{"formula": "amorphous Hf2Si2O5N2", "case": "reaction Si-O + HCl → Si-Cl + H-O of one molecule with one Si-O bond, at one 1.67 Å bond picked as typical, with the attacked Si bonded to 2 O and 2 N, and the leaving O to 2 Si at an angle of 129° to the bond, in the product", "xc": "r2SCAN+rVV10", "remark": "a learned potential made the glass; other bonds change too", "separation between the Si under attack and the departing O [Å]": 3.17, "Si···Cl separation of the attacked centre and the guest molecule's Cl [Å]": 2.11, "distance between the attacking molecule's chlorine and the transferring hydrogen [Å]": 2.07, "O(leaving)–H(transferred) distance [Å]": 0.98}
{"formula": "amorphous Si2N2O", "case": "reaction Si-O + H2S → Si-SH + H-O of one molecule with one Si-O bond, at one 1.64 Å bond picked as typical, with the attacked Si bonded to 1 O and 3 N, and the leaving O to 2 Si at an angle of 133° to the bond, with the molecule beside it, before it reacts", "xc": "r2SCAN+rVV10", "remark": "a learned potential made the glass; other bonds change too", "separation between the Si under attack and the departing O [Å]": 1.62, "Si···S separation of the attacked centre and the guest molecule's S [Å]": 3.61, "distance between the attacking molecule's sulfur and the transferring hydrogen [Å]": 1.35, "O(leaving)–H(transferred) distance [Å]": 2.37}
{"formula": "amorphous SiOCN (hydrogen content 11 at.%, cell composition Si40O40N18C10H14)", "case": "reaction Si-O + HBr → Si-Br + H-O of one molecule with one Si-O bond, at one 1.61 Å bond picked as typical, with the attacked Si bonded to 2 O, 1 N and 1 C, and the leaving O to 2 Si at an angle of 152° to the bond, with the molecule beside it, before it reacts", "xc": "r2SCAN+rVV10", "remark": "the glass is a bond-switching model", "separation between the Si under attack and the departing O [Å]": 1.61, "Si···Br separation of the attacked centre and the guest molecule's Br [Å]": 7.16, "distance between the attacking molecule's bromine and the transferring hydrogen [Å]": 1.44, "O(leaving)–H(transferred) distance [Å]": 6.01}
{"formula": "amorphous La2Si2O7", "case": "reaction Si-O + H2 → Si-H + H-O of one molecule with one Si-O bond, at one 1.63 Å bond picked as typical, with the attacked Si bonded to 4 O, and the leaving O to 1 Si and 2 La at angles of 103° and 134° to the bond, with the molecule beside it, before it reacts", "xc": "r2SCAN+rVV10", "remark": "a learned potential made the glass; other bonds change too", "separation between the Si under attack and the departing O [Å]": 1.63, "distance between the attacked Si and the attacking H of the molecule [Å]": 5.20, "distance d(H–H) between the molecule's attacking atom and the atom being transferred [Å]": 0.76, "O(leaving)–H(transferred) distance [Å]": 4.61}
{"formula": "amorphous SiO2 (OH/Si = 1/6, modeled as Si36O75H6)", "case": "reaction Si-O + HBr → Si-Br + H-O of one molecule with one Si-O bond, transition state for one 1.64 Å Si–O bond chosen for a low TS energy, attacked Si bonded to 4 O, leaving O bonded to 2 Si with a bond angle of 125°", "xc": "r2SCAN+rVV10", "remark": "the glass is a bond-switching model; the highest of 2 saddles; a higher saddle may lie on the way", "separation between the Si under attack and the departing O [Å]": 2.05, "Si···Br separation of the attacked centre and the guest molecule's Br [Å]": 2.32, "distance between the attacking molecule's bromine and the transferring hydrogen [Å]": 2.54, "O(leaving)–H(transferred) distance [Å]": 0.99}
{"formula": "ZrSiO4 in the amorphous state", "case": "reaction Si-O + H2 → Si-H + H-O of one molecule with one Si-O bond, reactant state with adjacent molecule, typical Si–O bond 1.65 Å, attacked Si with 4 O, leaving O bonded to 1 Si and 2 Zr, angles to the bond 98° and 139°", "xc": "r2SCAN+rVV10", "remark": "a learned potential made the glass", "separation between the Si under attack and the departing O [Å]": 1.64, "distance between the attacked Si and the attacking H of the molecule [Å]": 3.39, "distance d(H–H) between the molecule's attacking atom and the atom being transferred [Å]": 0.75, "O(leaving)–H(transferred) distance [Å]": 4.64}
{"formula": "hydrogen-free silicon oxycarbide glass with 9 atomic percent carbon (simulated as Si42C10O64)", "case": "reaction Si-O + H2S → Si-SH + H-O of one molecule with one Si-O bond, pre-reaction complex at a representative 1.63 Å Si–O bond, attacked Si coordinated by 4 O, leaving O by 2 Si at 134° to that bond", "xc": "r2SCAN+rVV10", "remark": "the glass is a bond-switching model", "separation between the Si under attack and the departing O [Å]": 1.63, "Si···S separation of the attacked centre and the guest molecule's S [Å]": 4.48, "distance between the attacking molecule's sulfur and the transferring hydrogen [Å]": 1.34, "O(leaving)–H(transferred) distance [Å]": 5.49}